Formula	Space group	Theory	Result
Sn(NH2)2F2	No. 12	r²SCAN+rVV10	average Sn Bader charge 2.48 e; average N Bader charge -1.38 e; average H Bader charge 0.46 e; average F Bader charge -0.79 e
Pu2Pt2Sn	No. 127	DFT (r2SCAN)	average Pu Bader charge 1.42 e; average Pt Bader charge -1.32 e; average Sn Bader charge -0.21 e
Ca3DySb3	No. 9	r²SCAN+rVV10	average Ca Bader charge 1.38 e; average Dy Bader charge 1.60 e; average Sb Bader charge -1.91 e
Mg2PdSn2	No. 12	DFT (r2SCAN)	average Mg Bader charge 1.53 e; average Pd Bader charge -1.81 e; average Sn Bader charge -0.63 e
NiGe2	Cmce	DFT (r2SCAN)	average Ni Bader charge -0.25 e; average Ge Bader charge 0.13 e
Y2Fe3CoSi4	No. 115	DFT (r2SCAN)	average Y Bader charge 1.71 e; average Fe Bader charge -0.16 e; average Co Bader charge -0.69 e; average Si Bader charge -0.56 e
BaGe2As2	No. 105	r²SCAN+rVV10	average Ba Bader charge 1.38 e; average Ge Bader charge 0.22 e; average As Bader charge -0.91 e
Ni2CrTe3	P21/m	r²SCAN+rVV10	average Ni Bader charge -0.03 e; average Cr Bader charge 0.92 e; average Te Bader charge -0.29 e